Computed values

According to LAK on r2SCAN geometries, a Zn atom (bonded to 4 O; 3.69 Å from the defect) at an O vacancy (charge 0; the missing O was bonded to 3 Ga; nearest metals Ga at 1.5 Å, Ga at 1.9 Å, Ga at 2.1 Å, Zn at 3.2 Å and Zn at 3.6 Å) in amorphous GaZnO_x (Ga/Zn = 1/1) (remark: such values missed their lab check; a learned potential made the glass; includes a lasting rearrangement of the glass) has a ⁶⁷Zn C_Q of -17.0 MHz.
According to HSE06 on r2SCAN geometries, a Zn atom (bonded to 4 O; 3.34 Å from the defect) at interstitial H (charge -1; as H on metal; nearest metals Zn at 1.7 Å, In at 1.9 Å, Zn at 2.2 Å, Zn at 3.3 Å and In at 3.5 Å) in amorphous InGaZnO_x (In/Ga/Zn molar ratio 5/1/6) (remark: such values missed their lab check; a learned potential made the glass; usually not the lowest form at this charge) has a ⁶⁷Zn C_Q of 26.6 MHz.